Calculated properties

LaLuSb2 (lanthanum lutetium antimonide) in P4/mmm, tetragonal was studied in GGA-PBEsol, where its elastic stiffness coefficient c33 equals 154.3 GPa, its elastic stiffness coefficient c44 equals 20.60 GPa, its Poisson's ratio (Hill) equals 0.262, its longitudinal wave velocity of the polycrystalline aggregate equals 3.742 km s⁻¹, its speed of sound (shear waves, polycrystal) equals 2.125 km s⁻¹ and its Debye temperature from elastic constants equals 225.2 K. intermetallic MgZrAu in P4/nmm, tetragonal was studied in r²SCAN, where its elastic stiffness coefficient c33 equals 78.06 GPa, its elastic stiffness coefficient c44 equals 67.44 GPa, its Poisson's ratio (Hill) equals 0.269, its longitudinal wave velocity of the polycrystalline aggregate equals 3.902 km s⁻¹, its speed of sound (shear waves, polycrystal) equals 2.193 km s⁻¹ and its Debye temperature from elastic constants equals 267.0 K. intermetallic Pd6Cu in R-3, rhombohedral was studied in r²SCAN, where its elastic stiffness coefficient c33 equals 278.1 GPa, its elastic stiffness coefficient c44 equals 38.06 GPa, its Poisson's ratio (Hill) equals 0.388, its longitudinal wave velocity of the polycrystalline aggregate equals 4.571 km s⁻¹, its speed of sound (shear waves, polycrystal) equals 1.953 km s⁻¹ and its Debye temperature from elastic constants equals 269.5 K. Mg2Co2Si (magnesium cobalt silicide) in P4/mbm, tetragonal (at the lattice parameters of Mg2Co2Ge) was studied in r²SCAN, where its elastic stiffness coefficient c33 equals 163.8 GPa, its elastic stiffness coefficient c44 equals 55.37 GPa, its Poisson's ratio (Hill) equals 0.247, its longitudinal wave velocity of the polycrystalline aggregate equals 6.301 km s⁻¹, its speed of sound (shear waves, polycrystal) equals 3.653 km s⁻¹ and its Debye temperature from elastic constants equals 492.6 K. intermetallic AgTi4 in R-3m, rhombohedral was studied in GGA-PBEsol, where its elastic stiffness coefficient c33 equals 214.1 GPa, its elastic stiffness coefficient c44 equals 32.02 GPa, its Poisson's ratio (Hill) equals 0.380, its longitudinal wave velocity of the polycrystalline aggregate equals 5.101 km s⁻¹, its speed of sound (shear waves, polycrystal) equals 2.244 km s⁻¹ and its Debye temperature from elastic constants equals 295.2 K. Within rVV10, SSe7Sn3Ta in P3m1, trigonal is found to have an elastic stiffness coefficient c33 of 38.11 GPa, an elastic stiffness coefficient c44 of 9.94 GPa and a Poisson's ratio (Hill) of 0.274. Co2AgGe4 in R-3m was studied in r²SCAN, where its elastic stiffness coefficient c33 equals 227.1 GPa, its elastic stiffness coefficient c44 equals 32.87 GPa, its Poisson's ratio (Hill) equals 0.334, its longitudinal wave velocity of the polycrystalline aggregate equals 4.659 km s⁻¹, its speed of sound (shear waves, polycrystal) equals 2.327 km s⁻¹ and its Debye temperature from elastic constants equals 311.0 K. Within GGA-PBEsol, intermetallic V3Cr2Al in P4/mmm, tetragonal is found to have an elastic stiffness coefficient c33 of 287.5 GPa, an elastic stiffness coefficient c44 of 43.93 GPa, a Poisson's ratio (Hill) of 0.348, a longitudinal wave velocity of the polycrystalline aggregate of 6.788 km s⁻¹, a speed of sound (shear waves, polycrystal) of 3.276 km s⁻¹ and a Debye temperature from elastic constants of 470.7 K. Mg2CuInS4 (magnesium copper indium sulfide) in I-42m, tetragonal was studied in r²SCAN, where its elastic stiffness coefficient c33 equals 84.20 GPa, its elastic stiffness coefficient c44 equals 33.58 GPa, its Poisson's ratio (Hill) equals 0.343, its longitudinal wave velocity of the polycrystalline aggregate equals 5.367 km s⁻¹, its speed of sound (shear waves, polycrystal) equals 2.624 km s⁻¹ and its Debye temperature from elastic constants equals 313.7 K. KZnCoH6 in P312 (on the lattice of RbZnCoH6) was studied in r²SCAN, where its elastic stiffness coefficient c33 equals 45.56 GPa, its elastic stiffness coefficient c44 equals 6.31 GPa, its Poisson's ratio (Hill) equals 0.286, its longitudinal wave velocity of the polycrystalline aggregate equals 4.394 km s⁻¹, its speed of sound (shear waves, polycrystal) equals 2.407 km s⁻¹ and its Debye temperature from elastic constants equals 355.7 K. Within r²SCAN, intermetallic Ru2CuAl in P4/mmm, tetragonal is found to have an elastic stiffness coefficient c33 of 313.8 GPa, an elastic stiffness coefficient c44 of 169.4 GPa, a Poisson's ratio (Hill) of 0.292, a longitudinal wave velocity of the polycrystalline aggregate of 6.370 km s⁻¹, a speed of sound (shear waves, polycrystal) of 3.453 km s⁻¹ and a Debye temperature from elastic constants of 489.1 K. Within GGA-PBEsol, Br4Rb2S in I4/mmm, tetragonal is found to have an elastic stiffness coefficient c33 of 18.95 GPa, an elastic stiffness coefficient c44 of 6.53 GPa, a Poisson's ratio (Hill) of 0.255, a longitudinal wave velocity of the polycrystalline aggregate of 2.340 km s⁻¹, a speed of sound (shear waves, polycrystal) of 1.342 km s⁻¹ and a Debye temperature from elastic constants of 133.9 K. Within r²SCAN, C2PSeZr4 in P-6m2, hexagonal is found to have an elastic stiffness coefficient c33 of 336.4 GPa, an elastic stiffness coefficient c44 of 137.7 GPa, a Poisson's ratio (Hill) of 0.214, a longitudinal wave velocity of the polycrystalline aggregate of 7.152 km s⁻¹, a speed of sound (shear waves, polycrystal) of 4.312 km s⁻¹ and a Debye temperature from elastic constants of 561.4 K. Within r²SCAN, ZrSiS4 in I41/amd is found to have an elastic stiffness coefficient c33 of 228.5 GPa, an elastic stiffness coefficient c44 of 50.56 GPa, a Poisson's ratio (Hill) of 0.286, a longitudinal wave velocity of the polycrystalline aggregate of 6.725 km s⁻¹, a speed of sound (shear waves, polycrystal) of 3.684 km s⁻¹ and a Debye temperature from elastic constants of 441.6 K. Within r²SCAN, LaNi12B6 in R-3m is found to have an elastic stiffness coefficient c33 of 333.5 GPa, an elastic stiffness coefficient c44 of 109.3 GPa, a Poisson's ratio (Hill) of 0.280, a longitudinal wave velocity of the polycrystalline aggregate of 6.592 km s⁻¹, a speed of sound (shear waves, polycrystal) of 3.645 km s⁻¹ and a Debye temperature from elastic constants of 559.1 K. Within HSE, intermetallic Sc4Pd3 in R-3m, rhombohedral is found to have an elastic stiffness coefficient c33 of 129.5 GPa, an elastic stiffness coefficient c44 of 49.82 GPa, a Poisson's ratio (Hill) of 0.328, a longitudinal wave velocity of the polycrystalline aggregate of 4.925 km s⁻¹, a speed of sound (shear waves, polycrystal) of 2.492 km s⁻¹ and a Debye temperature from elastic constants of 307.2 K.